Q: What does r2SCAN+rVV10 give for CoTaTe2 (P21/c)?
A: The Pugh's ratio B/G is 2.10, the vl is 2.71 km s⁻¹, the shear wave velocity is 1.46 km s⁻¹, the average acoustic velocity is 1.63 km s⁻¹, the Debye characteristic temperature is 171 K and the κph,min is 0.39 W/m-K.

Task: estimate the r²SCAN result for ZrPdPtAl (F4̄3m, No. 216).
Answer: Al 3p electron count per atom (filled states) 2.4 and centroid of the occupied Al 3p PDOS (EF = 0) -3.60 eV

Task: estimate the r²SCAN result for BaCaSn₂O₆ (Pmn2₁, No. 31).
Answer: electron effective mass me* along the b direction 0.31 m₀, me* along a 0.35 m₀ and electron effective mass along c 0.37 m₀

Q: What does r²SCAN give for VMoCo6 (P-6m2)?
A: The average partial charge on vanadium by Bader partitioning is 1.14 e, the average partial charge on molybdenum by Bader partitioning is 0.70 e and the average partial charge on cobalt by Bader partitioning is -0.31 e.